DFT results

## TmYAg2Te4 [Cmm2]
r²SCAN+rVV10 results
formation energy: -1.07 eV/atom

## Ba2IrGe2 [C2/m]
DFT (r2SCAN) results
formation energy: -0.61 eV/atom

## Cs4CaPb3F12 [Im-3m]
DFT (r2SCAN) results
formation energy: -2.95 eV/atom

## Ca2CI [P2/m]
r²SCAN+rVV10 results
formation energy: -0.75 eV/atom

## Na2UNpN4 [P2/m]
DFT (r2SCAN) results
formation energy: -1.20 eV/atom

## TaAlB [Cmcm]
DFT (r2SCAN) results
formation energy: -0.55 eV/atom

## Co2Rh4Pt3 [C2/m]
DFT (r2SCAN) results
formation energy: -0.04 eV/atom

## Au4Al2Sn [R-3m]
DFT (r2SCAN) results
formation energy: -0.23 eV/atom

## Ce2NiN2 [I4/mmm]
DFT (r2SCAN) results
formation energy: -1.36 eV/atom

## MgCrPuO6 [P-31c]
r²SCAN+U results
formation energy: -2.42 eV/atom

## Li7Sr2CuN4 [Imm2]
DFT (r2SCAN) results
formation energy: -0.51 eV/atom

## YMg6Ti [P4/mmm]
DFT (r2SCAN) results
formation energy: 0.00 eV/atom

## AcMo(PO4)2 [P-3]
r²SCAN+U results
formation energy: -2.87 eV/atom

## ZnGaAlTeSe3 [P1]
r²SCAN+rVV10 results
formation energy: -0.76 eV/atom

## YIr3Ga2 [P6/mmm]
DFT (r2SCAN) results
formation energy: -0.71 eV/atom

## SrAgGe2 [Pnma]
DFT (r2SCAN) results
formation energy: -0.43 eV/atom